{"formula": "a-HfO2/a-In2O3 interface with a nearby oxygen vacancy", "case": "d_int = 1.3 Å (in a-In2O3, from interface #1)", "xc": "TASK", "remark": "one site in one model; one charge is only metastable; the glass itself may hold the carrier; a nearby site is lower; a lower state of another sort isn't counted; a lower structure may be missing; the same calculation in HSE06 missed its lab check", "Fermi level above the amorphous In2O3 VBM at which charge states +2 and 0 have equal formation energy [eV]": 2.57}